DFT results

Q: What does r2SCAN+rVV10 give for YGdH2I4 (space group P-6m2, hexagonal)?
A: The valence-band separation Ev1 − Ev2 within the VBM spin channel is 0.21 eV.